harmonic transition-state theory on rev-vdW-DF2 gives cyclo[CH₂CH₂CH₂CH₂CH]* + * → cyclo[CH₂CH₂CH₂CHCH]* + H* over Ru(101̄5) (remark: this method missed its lab check on barriers) a decadic logarithm of the forward rate coefficient in s⁻¹ at 200 °C of 13.0, a decadic logarithm of the forward rate coefficient in s⁻¹ at 300 °C of 13.0, a decadic logarithm of the forward rate coefficient in s⁻¹ at 400 °C of 13.0 and a log10 of the backward rate constant in site⁻¹ s⁻¹ at 300 °C and unit coverages of 7.4. harmonic transition-state theory on rev-vdW-DF2 gives the reaction RuCp2* → Ru(Cp)* + (Cp)* on Ru/Si-terminated CsCl-type RuSi(110) (remark: this method missed its lab check on barriers; the saddle is mainly another motion than the bond's breaking) a decadic logarithm of the forward rate coefficient in s⁻¹ at 200 °C of -9.0, a decadic logarithm of the forward rate coefficient in s⁻¹ at 300 °C of -5.1, a decadic logarithm of the forward rate coefficient in s⁻¹ at 400 °C of -2.4, a log10 of the backward rate constant in site⁻¹ s⁻¹ at 300 °C and unit coverages of -12.6 and a log10 of the reactive uptake coefficient per gas-surface collision at T = 300 °C of -16.4. harmonic transition-state theory on RPBE//rev-vdW-DF2 predicts that the reaction Mo(Cp)* + H* → Mo* + CpH* on Si-terminated Mo3Si(110) (remark: a lower minimum lies just before the saddle; only an estimate, as no saddle converged) has a lg(kf/s⁻¹) at 200 °C, site-normalised, unit coverages of -15.9, a lg(kf/s⁻¹) at 300 °C, site-normalised, unit coverages of -10.7 and a lg(kf/s⁻¹) at 400 °C, site-normalised, unit coverages of -7.1. harmonic transition-state theory on rev-vdW-DF2 gives the conversion of Ti(CH₃CH(CH₂)CH₃)Br₃* + H* to TiBr₃* + CH₃CH(CH₃)CH₃* over the Al-terminated (110) surface of Al₃Ti (remark: this method missed its lab check on barriers) a lg(kf/s⁻¹) at 200 °C, site-normalised, unit coverages of 5.0, a lg(kf/s⁻¹) at 300 °C, site-normalised, unit coverages of 6.5 and a lg(kf/s⁻¹) at 400 °C, site-normalised, unit coverages of 7.6. harmonic transition-state theory on RPBE//rev-vdW-DF2 predicts that H loss from adsorbed MoO(NH)(OH) to give MoO(OH)N* and H* on β-Mo₂N(001) with Mo/N termination has a decadic logarithm of the forward rate coefficient in s⁻¹ at 200 °C of 4.8, a decadic logarithm of the forward rate coefficient in s⁻¹ at 300 °C of 6.2, a decadic logarithm of the forward rate coefficient in s⁻¹ at 400 °C of 7.2 and a log10 of the backward rate constant in site⁻¹ s⁻¹ at 300 °C and unit coverages of 2.2. harmonic transition-state theory on optB88-vdW//rev-vdW-DF2 gives *CF₂CCHC(CF₂)O → *CFCCHC(CF₂)O + *F on theta-CuAl₂(001) (Al-terminated) (remark: the same calculation in rev-vdW-DF2 missed its lab check on barriers) a decadic logarithm of the forward rate coefficient in s⁻¹ at 200 °C of 11.2, a decadic logarithm of the forward rate coefficient in s⁻¹ at 300 °C of 11.4, a decadic logarithm of the forward rate coefficient in s⁻¹ at 400 °C of 11.6 and a log10 of the backward rate constant in site⁻¹ s⁻¹ at 300 °C and unit coverages of -7.0. harmonic transition-state theory on rev-vdW-DF2 gives CCHCC* decomposition to CHC* + C2* on an Si-terminated PtSi(011) slab with axes labelled so that b < a < c (remark: this method missed its lab check on barriers) a decadic logarithm of the forward rate coefficient in s⁻¹ at 200 °C of -8.1, a decadic logarithm of the forward rate coefficient in s⁻¹ at 300 °C of -4.3, a decadic logarithm of the forward rate coefficient in s⁻¹ at 400 °C of -1.6 and a log10 of the backward rate constant in site⁻¹ s⁻¹ at 300 °C and unit coverages of 6.2. harmonic transition-state theory on RPBE//rev-vdW-DF2 predicts that the reaction Ru(C6H6)(chd)* → Ru(C6H6)* + chd* on Al-terminated RuAl(100) (chd: 1,3-cyclohexadiene) (remark: a lower path, on which other bonds change too, may exist; a much lower path may exist; no saddle, and the path may rise further; the reactant is unbound in this method, so this means little) has a decadic logarithm of the forward rate coefficient in s⁻¹ at 200 °C of -26.3, a decadic logarithm of the forward rate coefficient in s⁻¹ at 300 °C of -19.5 and a decadic logarithm of the forward rate coefficient in s⁻¹ at 400 °C of -14.8. harmonic transition-state theory on rev-vdW-DF2 predicts that IrCl(CO)₃* decomposition to IrCl(CO)₂* + CO* on an Si-terminated IrSi(011) slab with axes labelled so that b < a < c (remark: this method missed its lab check on barriers; it probably has a faster way to split) has a decadic logarithm of the forward rate coefficient in s⁻¹ at 200 °C of 12.1, a decadic logarithm of the forward rate coefficient in s⁻¹ at 300 °C of 12.2, a decadic logarithm of the forward rate coefficient in s⁻¹ at 400 °C of 12.3, a log10 of the backward rate constant in site⁻¹ s⁻¹ at 300 °C and unit coverages of 7.5 and a log10 of the reactive uptake coefficient per gas-surface collision at T = 300 °C of 0.0. harmonic transition-state theory on r²SCAN+rVV10//rev-vdW-DF2 gives the elementary step *Rh(CH₂CHCH₂)₃ + *H → *Rh(CH₂CHCH₂)₂ + *CH₃CHCH₂ on the Si-terminated RhSi(011) surface (MnP structure, b < a < c) (remark: the same calculation in rev-vdW-DF2 missed its lab check on barriers; the saddle is only one stage's, and another may be higher; the barrier may be too low, as DFT didn't follow the whole path; DFT didn't follow the whole path) a lg(kf/s⁻¹) at 200 °C, site-normalised, unit coverages of 1.2, a lg(kf/s⁻¹) at 300 °C, site-normalised, unit coverages of 3.4, a lg(kf/s⁻¹) at 400 °C, site-normalised, unit coverages of 4.9 and a log10 of the backward rate constant in site⁻¹ s⁻¹ at 300 °C and unit coverages of -15.7. harmonic transition-state theory on rev-vdW-DF2 gives the surface step CCCH₂CH(O)O* + O* → CCCHCH(O)O* + OH* on the (110) face of tungsten (remark: this method missed its lab check on barriers) a lg(kf/s⁻¹) at 200 °C, site-normalised, unit coverages of -8.0, a lg(kf/s⁻¹) at 300 °C, site-normalised, unit coverages of -4.3, a lg(kf/s⁻¹) at 400 °C, site-normalised, unit coverages of -1.7 and a log10 of the backward rate constant in site⁻¹ s⁻¹ at 300 °C and unit coverages of 7.7. harmonic transition-state theory on optB88-vdW//rev-vdW-DF2 gives the elementary step Mo(OH)* + H* → Mo* + H₂O* on tetragonal MoSi₂(112) with Si termination (remark: the same calculation in rev-vdW-DF2 missed its lab check on barriers; the saddle is only one stage's, and another may be higher; DFT didn't follow the whole path) a lg(kf/s⁻¹) at 200 °C, site-normalised, unit coverages of -5.9, a lg(kf/s⁻¹) at 300 °C, site-normalised, unit coverages of -2.7, a lg(kf/s⁻¹) at 400 °C, site-normalised, unit coverages of -0.4 and a log10 of the backward rate constant in site⁻¹ s⁻¹ at 300 °C and unit coverages of 12.9. harmonic transition-state theory on r²SCAN+rVV10//rev-vdW-DF2 predicts that the reaction Mo(CH2CHCH2)Cp(CO)2* → Mo(CH2CHCH2)Cp(CO)* + CO* on Mo(110) precovered with 1.7 CH2CHCH2 per nm² (1.75 nm² of surface per periodic cell) (remark: the same calculation in rev-vdW-DF2 missed its lab check on clean surfaces' barriers; an adsorbed state may be short-lived; may be too fast, as any rise to the separated fragments isn't counted) has a decadic logarithm of the forward rate coefficient in s⁻¹ at 200 °C of 12.2, a decadic logarithm of the forward rate coefficient in s⁻¹ at 300 °C of 12.3 and a decadic logarithm of the forward rate coefficient in s⁻¹ at 400 °C of 12.4. harmonic transition-state theory on r²SCAN+rVV10//rev-vdW-DF2 predicts that SiCl₃CH₂CHCH₂* dissociation into CH₂CHCH₂* and SiCl₃* on the Ni/Si-terminated NiSi(111) surface (remark: the same calculation in rev-vdW-DF2 missed its lab check on barriers; only an estimate, as no saddle converged) has a decadic logarithm of the forward rate coefficient in s⁻¹ at 200 °C of -10.6, a decadic logarithm of the forward rate coefficient in s⁻¹ at 300 °C of -6.3, a decadic logarithm of the forward rate coefficient in s⁻¹ at 400 °C of -3.3, a log10 of the backward rate constant in site⁻¹ s⁻¹ at 300 °C and unit coverages of -16.0 and a log10 of the reactive uptake coefficient per gas-surface collision at T = 300 °C of -8.1. harmonic transition-state theory on RPBE//rev-vdW-DF2 predicts that the reaction CoCl2* + Si* → CoCl* + SiCl* on Co/Si-terminated CoSi(100) (remark: the saddle is only one stage's, and another may be higher; the barrier may be too low, as DFT didn't follow the whole path; DFT didn't follow the whole path) has a lg(kf/s⁻¹) at 200 °C, site-normalised, unit coverages of 10.1, a lg(kf/s⁻¹) at 300 °C, site-normalised, unit coverages of 10.8 and a lg(kf/s⁻¹) at 400 °C, site-normalised, unit coverages of 11.3. harmonic transition-state theory on RPBE//rev-vdW-DF2 predicts that the reaction SiHN(C(CH3)(NCH3))(CH3)* → SiN(C(CH3)(NCH3))(CH3)* + H* on Rh(111) (remark: no saddle, as the path falls straight to the products) has a decadic logarithm of the forward rate coefficient in s⁻¹ at 200 °C of 13.0, a decadic logarithm of the forward rate coefficient in s⁻¹ at 300 °C of 13.1, a decadic logarithm of the forward rate coefficient in s⁻¹ at 400 °C of 13.1 and a log10 of the backward rate constant in site⁻¹ s⁻¹ at 300 °C and unit coverages of 7.9. harmonic transition-state theory on r²SCAN+rVV10//rev-vdW-DF2 predicts that the reaction HCl* → Cl* + H* on Si-terminated C54-TiSi2(111) precovered with 7.3 Cl per nm² (1.36 nm² of surface per periodic cell) (remark: the same calculation in rev-vdW-DF2 missed its lab check on clean surfaces' barriers; the surface itself rearranges; the layer rearranges into a lower form than its reference; the layer has a lower arrangement that the search missed; counts from the reactant's rearranged layer; the top may be too high, as its layer is in a higher form than the reactant's; may include a further rebuilding of the surface) has a decadic logarithm of the forward rate coefficient in s⁻¹ at 200 °C of 10.3, a decadic logarithm of the forward rate coefficient in s⁻¹ at 300 °C of 10.5 and a decadic logarithm of the forward rate coefficient in s⁻¹ at 400 °C of 10.6. harmonic transition-state theory on optB88-vdW//rev-vdW-DF2 predicts that the surface reaction iPr-amd(ads) + H₂O(ads) → HiPr-amd(ads) + OH(ads) on Co(0001) (HiPr-amd: N,N'-diisopropylacetamidine, iPr-amd: N,N'-diisopropylacetamidinate) (remark: the same calculation in rev-vdW-DF2 missed its lab check on barriers) has a lg(kf/s⁻¹) at 200 °C, site-normalised, unit coverages of 8.4, a lg(kf/s⁻¹) at 300 °C, site-normalised, unit coverages of 8.8, a lg(kf/s⁻¹) at 400 °C, site-normalised, unit coverages of 9.1 and a log10 of the backward rate constant in site⁻¹ s⁻¹ at 300 °C and unit coverages of 8.7. harmonic transition-state theory on rev-vdW-DF2 predicts that Al(CH₃)₂ClI* → Al(CH₃)ClI* + CH₃* on Al-terminated Al₃Ta(110) (remark: this method missed its lab check on barriers; the barrier may be too low, as DFT didn't follow the whole path) has a decadic logarithm of the forward rate coefficient in s⁻¹ at 200 °C of 1.9, a decadic logarithm of the forward rate coefficient in s⁻¹ at 300 °C of 3.6, a decadic logarithm of the forward rate coefficient in s⁻¹ at 400 °C of 4.8 and a log10 of the backward rate constant in site⁻¹ s⁻¹ at 300 °C and unit coverages of -0.4. harmonic transition-state theory on RPBE//rev-vdW-DF2 gives the surface reaction BH(ads) → B(ads) + H(ads) on Ir(211) (remark: the saddle is mainly another motion than the bond's breaking) a decadic logarithm of the forward rate coefficient in s⁻¹ at 200 °C of 10.6, a decadic logarithm of the forward rate coefficient in s⁻¹ at 300 °C of 11.0, a decadic logarithm of the forward rate coefficient in s⁻¹ at 400 °C of 11.3 and a log10 of the backward rate constant in site⁻¹ s⁻¹ at 300 °C and unit coverages of 7.4. harmonic transition-state theory on r²SCAN+rVV10//rev-vdW-DF2 gives Al(Me-amd)I* → AlI* + Me-amd* on the Al/Co-terminated CoAl(110) surface (Me-amd: N,N'-dimethylacetamidinate) (remark: the same calculation in rev-vdW-DF2 missed its lab check on barriers; a bond is so stretched that an adsorbate may be little more than its pieces; the barrier may be far too high, as the path may not begin at the reactant's lowest pose; the slab's lower magnetic state isn't used) a decadic logarithm of the forward rate coefficient in s⁻¹ at 200 °C of -0.8, a decadic logarithm of the forward rate coefficient in s⁻¹ at 300 °C of 1.0 and a decadic logarithm of the forward rate coefficient in s⁻¹ at 400 °C of 2.3. harmonic transition-state theory on r²SCAN+rVV10//rev-vdW-DF2 gives NH₂N(a) → NH₂(a) + N(a) on the Cu(111) facet (remark: the same calculation in rev-vdW-DF2 missed its lab check on barriers) a decadic logarithm of the forward rate coefficient in s⁻¹ at 200 °C of -0.3, a decadic logarithm of the forward rate coefficient in s⁻¹ at 300 °C of 2.0, a decadic logarithm of the forward rate coefficient in s⁻¹ at 400 °C of 3.6 and a log10 of the backward rate constant in site⁻¹ s⁻¹ at 300 °C and unit coverages of 0.6. harmonic transition-state theory on rev-vdW-DF2 predicts that Ni(CH₂CHCH₂)(CH₂CHCH)* dissociation into Ni(CH₂CHCH₂)* and CH₂CHCH* on Ni(111) (remark: this method missed its lab check on barriers; the saddle has no imaginary mode on a rigid slab) has a decadic logarithm of the forward rate coefficient in s⁻¹ at 200 °C of 7.5, a decadic logarithm of the forward rate coefficient in s⁻¹ at 300 °C of 8.3, a decadic logarithm of the forward rate coefficient in s⁻¹ at 400 °C of 8.9 and a log10 of the backward rate constant in site⁻¹ s⁻¹ at 300 °C and unit coverages of 10.4.